Calculations on VWB4 in Pmmm (1 + 1 superlattice) with DFT (r2SCAN) yield a mean interatomic distance between tungsten and its 12 nearest neighbouring atoms of 2.357 Å.